Computed values

According to LDA on r²SCAN+rVV10 geometries, a slab model of the orthorhombic Pca21 Hf0.5Zr0.5O2 (101) surface (free-standing, 8 cation layers) (polar axis c, Hf and Zr in alternate planes, with 3 H2O taken up on each face and 1 × (H⁺ taken off on the positive face and H⁺ added on the negative face) per 37 Å² cell) (remark: not checked against measurements; some molecules are loosely bound and turn easily; sensitive to the arrangement of H) has a vacuum level at the polarization's positive face minus that at its negative face of -0.47 eV. According to r²SCAN+rVV10, a slab model of the orthorhombic Pca21 ZrO2 (101) surface (free-standing, 8 cation layers) (polar axis c, with 3 HCl taken up on each face per 37 Å² cell) (remark: not checked against measurements; it may have no barrier to the lower form; sensitive to the arrangement of H; only metastable) has a vacuum level at the polarization's positive face minus that at its negative face of -0.38 eV and a change in ionisation energy from the bare film (from the bulk band edge, mean of both faces) of 2.02 eV. According to HSE06 on r²SCAN+rVV10 geometries, a free-standing (001) film of 8 cation layers cut from polar orthorhombic (Pca21) HfO2 (polar axis c, with 2 H2O taken up on each face and 1 × (H⁺ taken off on the positive face and H⁺ added on the negative face) per 26 Å² cell) (remark: not checked against measurements; sensitive to the arrangement of H) has a vacuum level at the polarization's positive face minus that at its negative face of 1.09 eV.